Formula	Space group	System	Theory	Result	lab value
InCuCl4	I-4	-	PET-OMAD-S (machine-learned potential)	wavenumber of the lowest-lying optical phonon at the Brillouin zone centre (negative if imaginary) 55.66 1/cm	-
V2WSi2	P4/mbm	-	MACE-MPA-0 (machine-learned potential)	wavenumber of the lowest-lying optical phonon at the Brillouin zone centre (negative if imaginary) 81.70 1/cm	-
Cd2MgSe3	P3m1	-	DFT (PBEsol)	wavenumber of the lowest-lying optical phonon at the Brillouin zone centre (negative if imaginary) 21.95 1/cm	-
CrP2	P63/mmc	-	r2SCAN meta-GGA	wavenumber of the lowest-lying optical phonon at the Brillouin zone centre (negative if imaginary) 120.8 1/cm	-
Ga2In4P3As3	P3m1	-	DFT-LDA	wavenumber of the lowest-lying optical phonon at the Brillouin zone centre (negative if imaginary) 31.90 1/cm	-
V2MoRu	P4/mmm	-	DFT-LDA	wavenumber of the lowest-lying optical phonon at the Brillouin zone centre (negative if imaginary) 145.3 1/cm	-
orthorhombic tridymite (SiO2)	C2221	-	r2SCAN meta-GGA	wavenumber of the lowest-lying optical phonon at the Brillouin zone centre (negative if imaginary) 52.05 1/cm; one-third of the trace of the high-frequency dielectric tensor 2.153; direction-averaged n(0) 1.467	SiO2 (quartz, P3121): refractive index 1.55 (average index); SiO2 (α-quartz, P3121): electronic permittivity 2.4
In6P5N	C222	-	PET-MAD-S 1.6 (machine-learned potential)	wavenumber of the lowest-lying optical phonon at the Brillouin zone centre (negative if imaginary) 62.92 1/cm; orientation-averaged phonon thermal conductivity at room temperature 35.52 W/(m K); orientation-averaged phonon thermal conductivity at room temperature for isotopically pure material 35.72 W/(m K)	-
ScLaNa2SeS3	Pm	+2% biaxial strain in the (010) plane	r2SCAN meta-GGA	wavenumber of the lowest-lying optical phonon at the Brillouin zone centre (negative if imaginary) 58.86 1/cm; one-third of the trace of the high-frequency dielectric tensor 5.226; direction-averaged n(0) 2.286	-
Al4FeMn3	P4/mmm	+1.5% biaxial strain in the (110) plane	SevenNet-0 (machine-learned potential)	wavenumber of the lowest-lying optical phonon at the Brillouin zone centre (negative if imaginary) 98.17 1/cm	-
NbTaMg4N6	Cm	at 5 GPa	r2SCAN meta-GGA	wavenumber of the lowest-lying optical phonon at the Brillouin zone centre (negative if imaginary) 126.1 1/cm; one-third of the trace of the high-frequency dielectric tensor 5.864; direction-averaged n(0) 2.421	-
AlCuY2	Fm-3m	-	DFT (PBEsol)	wavenumber of the lowest-lying optical phonon at the Brillouin zone centre (negative if imaginary) 59.87 1/cm	-
high-temperature tetragonal NbPO5	-	-	SevenNet-0+D3(BJ) (machine-learned potential)	wavenumber of the lowest-lying optical phonon at the Brillouin zone centre (negative if imaginary) -51.61 1/cm	-
LiRh	P-6m2	-	HSE06 hybrid DFT	wavenumber of the lowest-lying optical phonon at the Brillouin zone centre (negative if imaginary) 179.4 1/cm	-
Na2InGaS4	I-42m	-	DFT (PBEsol)	wavenumber of the lowest-lying optical phonon at the Brillouin zone centre (negative if imaginary) 69.33 1/cm; one-third of the trace of the high-frequency dielectric tensor 4.611; direction-averaged n(0) 2.147	-
Ba2SnPbO6	C2/m	+1% uniaxial strain along [100]	MACE-MPA-0 (machine-learned potential)	wavenumber of the lowest-lying optical phonon at the Brillouin zone centre (negative if imaginary) 30.09 1/cm	-
Sn2ZrS4Se2	P3m1	-3% uniaxial strain along [11-20]	HSE06+D3(BJ)	wavenumber of the lowest-lying optical phonon at the Brillouin zone centre (negative if imaginary) 26.16 1/cm	-
GaRhFeZr	F-43m	at 12 GPa	DFT (PBEsol)	wavenumber of the lowest-lying optical phonon at the Brillouin zone centre (negative if imaginary) 215.1 1/cm	-
YNi2Ge	R-3m	-	DFT (PBEsol)	wavenumber of the lowest-lying optical phonon at the Brillouin zone centre (negative if imaginary) 105.1 1/cm; phonon-limited in-plane resistivity ρ_ab at room temperature 11.42 uOhm cm; c-axis electron-phonon resistivity at room temperature 31.99 uOhm cm; λ 0.412; mean free path of electrons at room temperature 6.656 nm	-
Y3Au2In	P4/mmm	-1% biaxial strain in the (100) plane	PET-OMat-S (machine-learned potential)	wavenumber of the lowest-lying optical phonon at the Brillouin zone centre (negative if imaginary) 44.61 1/cm	-
Ga4AuRu2	I4/mmm	-	PET-OMat-S (machine-learned potential)	wavenumber of the lowest-lying optical phonon at the Brillouin zone centre (negative if imaginary) 41.46 1/cm	-
fluorite-type PtGa2	Fm-3m	+1% uniaxial strain along [001]	SevenNet-0 (machine-learned potential)	wavenumber of the lowest-lying optical phonon at the Brillouin zone centre (negative if imaginary) 131.9 1/cm	-
AcAg2BS4	I222	-1.2% uniaxial strain along [100]	r2SCAN meta-GGA	wavenumber of the lowest-lying optical phonon at the Brillouin zone centre (negative if imaginary) 18.47 1/cm	-
kesterite SnZnAg2Te4	-	+0.75% biaxial strain in the (001) plane	PET-OMat-S (machine-learned potential)	wavenumber of the lowest-lying optical phonon at the Brillouin zone centre (negative if imaginary) 30.11 1/cm	-
kawazulite (Bi2Te2Se)	-	+1.5% uniaxial strain along [1-100]	PET-OMat-S+D3(BJ) (machine-learned potential)	wavenumber of the lowest-lying optical phonon at the Brillouin zone centre (negative if imaginary) 39.32 1/cm	-
Al2InN3	Imm2	+2.4% biaxial strain in the (001) plane	r2SCAN meta-GGA	wavenumber of the lowest-lying optical phonon at the Brillouin zone centre (negative if imaginary) 178.1 1/cm; orientation-averaged phonon thermal conductivity at room temperature 72.98 W/(m K); orientation-averaged phonon thermal conductivity at room temperature for isotopically pure material 73.30 W/(m K)	-
RhAgGeS4	Imma	-	DFT (PBEsol)	wavenumber of the lowest-lying optical phonon at the Brillouin zone centre (negative if imaginary) 86.22 1/cm	-
V3IrRh2	C2/m	-	HSE06 hybrid DFT	wavenumber of the lowest-lying optical phonon at the Brillouin zone centre (negative if imaginary) -124.7 1/cm	-
AlHf2Si2	Immm	+0.8% biaxial strain in the (010) plane	r2SCAN meta-GGA	wavenumber of the lowest-lying optical phonon at the Brillouin zone centre (negative if imaginary) 93.51 1/cm	-
SrLa2SnO6	R-3	-4.5% uniaxial strain along [11-20], other dimensions held	r2SCAN meta-GGA	wavenumber of the lowest-lying optical phonon at the Brillouin zone centre (negative if imaginary) 91.78 1/cm; one-third of the trace of the high-frequency dielectric tensor 4.063; direction-averaged n(0) 2.016	-
stannite-type SnZnCu2Se4	-	+1% biaxial strain in the (110) plane	PET-OMAD-S (machine-learned potential)	wavenumber of the lowest-lying optical phonon at the Brillouin zone centre (negative if imaginary) 59.87 1/cm	-
Ga2TaSbO8	Cmmm	-	DFT (PBEsol)	wavenumber of the lowest-lying optical phonon at the Brillouin zone centre (negative if imaginary) 49.18 1/cm; one-third of the trace of the high-frequency dielectric tensor 4.948; direction-averaged n(0) 2.224	-